First-principles data

* rhombohedral NiPtSr2O6 [R-3]: PBE0 (remark: doubtful) theoretical largest gap near E_F 1.495 eV, theoretical gap between the highest occupied and lowest unoccupied levels 1.495 eV
* Ti2WMoTe8 [P-6m2], neutral Mo vacancy, 48-atom cell, from the pure elements: MS-PBEl (remark: doubtful: it includes the strain energy of another functional's geometry) defect formation enthalpy ΔH_f 3.18 eV
* CuGePS [R3m], Sn substituting for Ge, 1 in 13: rev-vdW-DF2 average DOS within approximately ±0.4 eV of the Fermi level 0.146 states/eV per atom
* AcLaS4 [Cm]: GGA-PBEsol mean atomic volume 26.0 Å^3/atom
* tetragonal OsYRa2O6 [I4/mmm]: r²SCAN (remark: not the ground state) a 5.983 Å, lattice parameter c 8.460 Å
* monoclinic Al3In5P3As5 [Pm], neutral As-on-P antisite (AsP) (next to 3 Al and 1 In), 32-atom supercell, referenced to the pure elements: PET-OMat-S (machine-learned potential) defect formation enthalpy ΔH_f 0.09 eV
* monoclinic Cd3Mg2STe4 [Cm]: SOGGA theoretical largest gap near E_F 0.863 eV, theoretical gap between the highest occupied and lowest unoccupied levels 0.863 eV
* tetragonal Mo2W5Ta [I4/mmm]: r2SCAN-L average DOS within approximately ±0.4 eV of the Fermi level 0.436 states/eV per atom
* Pd2CuSn [P4/mmm]: r²SCAN a 4.009 Å, lattice parameter c 3.821 Å
* monoclinic PbMgBr4 [P2/m], freestanding sheet, 1 monolayer: r2SCAN+rVV10 ionization potential (IP) 6.88 eV
* rhombohedral Cr3Cu2SbS8 [R-3m], neutral S self-interstitial (S_i), 28 atoms/cell: PBEsol+DMFT long-time d-shell moment in the paramagnet (maximum over sites) 3.029 μB, instantaneous d-shell moment (maximum over sites) 3.271 μB
* rhombohedral Sn2Na3F6Cl [R-3c]: r²SCAN E_f -2.57 eV atom⁻¹
* tetragonal ScLa2Ge2 [P4/mbm], (100) face, 11.2 Å slab: GGA-PBEsol average DOS within approximately ±0.2 eV of the Fermi level 1.004 states/eV per atom
* L21 InAg2Y, (110) face, 4.9 Å slab: GGA-PBEsol average DOS within approximately ±0.2 eV of the Fermi level 0.524 states/eV per atom
* triclinic Ag3CsF6 [P1], neutral vacancy on the Ag sublattice (VAg) (site 2 of 3), 30-atom supercell, referenced to the pure elements: N12 (remark: doubtful: it includes the strain energy of another functional's geometry) defect formation enthalpy ΔH_f 0.65 eV
* trigonal Ga2Pt2Rh [P-3m1]: PET-OMat-S (machine-learned potential) min. optical phonon freq. at Γ (imag. as negative) 90.32 1/cm
* cubic InFe4Ta [F-43m], neutral N at an interstitial site (N_i), 24-atom supercell, referenced to the pure elements: PET-OMat-S (machine-learned potential) defect formation enthalpy ΔH_f 0.41 eV
* tetragonal PdMg2 [I41/amd], neutral vacancy on the Mg sublattice (VMg) (6-fold site), 48 atoms/cell: r²SCAN average outward movement of the atoms coordinating the defect site -0.089 Å, maximum host-atom displacement 0.112 Å
* orthorhombic WTaS4 [Pmmn], neutral vacancy on the S sublattice (VS) (next to 2 Ta and 1 W), 24 atoms/cell: r2SCAN+SOC average DOS within approximately ±0.4 eV of the Fermi level 0.319 states/eV per atom
* cubic GaAgScLa [F-43m], (110) face, 10.1 Å slab: r2SCAN+SOC work function 3.10 eV
* monoclinic Sn2TaSSe5 [Cm], freestanding sheet, 1 monolayer: BEEF-vdW (remark: doubtful) work function 5.49 eV
* tetragonal AlCa2Sr [P4mm], (110) face, 8.2 Å slab: GGA-PBEsol surface energy 0.57 J m⁻²
* LaPtGa2 [Cmcm]: optB88-vdW average DOS within approximately ±0.2 eV of the Fermi level 0.628 states/eV per atom
* tetragonal AuRh3Y4 [P4/mmm], neutral Y-on-Rh antisite (YRh) (site 2 of 2), 32 atoms/cell: mTASK average DOS within approximately ±0.4 eV of the Fermi level 0.510 states/eV per atom